Calculated properties

Within DD-PBE0 on HSE06 geometries, Ge_N in gallium(III) nitride (charge 0, spin 1/2, about C1 symmetry, nucleus: Ga with 4 N at 1.92 to 1.95 Å, 5.01 Å from the atom with the most spin) (remark: the isotropic part lacks core polarization) is found to have an A_iso(⁶⁹Ga) of 20.7 MHz and an anisotropic part (A∥ − a_iso)/2 of the ⁶⁹Ga hyperfine interaction of 3.33 MHz.

The Si_Ga–V_Ga pair in monoclinic gallia (charge -1, spin 1/2, on the Ga site with 4 O at a mean 1.84 Å and the Ga site with 4 O at a mean 1.84 Å, about Cs symmetry, nucleus: Ga with 4 O at 1.83 to 1.87 Å, 4.14 Å from the atom with the most spin, mean of 2 alike) was studied in HSE06 (remark: this charge is never the stable one; the isotropic part lacks core polarization), where its A_iso(⁶⁹Ga) equals -5.54 MHz and its anisotropic part (A∥ − a_iso)/2 of the ⁶⁹Ga hyperfine interaction equals 0.73 MHz.